Calculated properties

[HSEsol] OCl2 [I41/amd], 0.5 GPa: theoretical smallest direct gap = 3.066 eV
[MACE-MPA-0 (machine-learned potential)] Sr4In3AuN4 [I4mm], +0.75% equibiaxial strain in (001): energy difference ΔE with respect to the unstrained lattice = 0.742 meV/atom, average in-plane stress (σ_xx + σ_yy)/2 (tensile > 0) = 0.752 GPa